Computed values

HSE06 gives a (100) film of InGaAs2 (about 12 Å thick ({11-20} on the underlying hexagonal axes)) an electron affinity of 3.7 eV.
MACE-MPA-0 (machine-learned potential) predicts that RbH2ZnOI3 (Cc) has a shear modulus (Hill average) of 2.83 GPa, a Young's modulus (Hill average) of 7.48 GPa, a highest zone-centre vibration of the computed cell of 3499 cm⁻¹, a Poisson's ratio (Hill average) of 0.322, a longitudinal speed of sound in a polycrystal of 1.752 km/s and a transverse speed of sound in a polycrystal of 0.898 km/s.
Measurements on bulk Ca2Si (Pnma) find a band gap of 0.9 eV (298 K). PBEsol predicts that Ca2Si(111) (No. 225) (4.1 Å film) has a calculated smallest direct gap of 1.051 eV.
MEAM (force field) gives MnFeCo (No. 156) a lowest optical phonon at the zone centre (negative if imaginary) of 93.48 cm⁻¹.